Calculated properties

| Formula | Theory | Remark | Surface reaction energy ΔE, each adsorbate in its own cell [eV] |
|---|---|---|---|
| dissociation of adsorbed NH₂NH into adsorbed NH₂N and H on Mo(321) | rev-vdW-DF2 | not checked against measurements | -0.66 |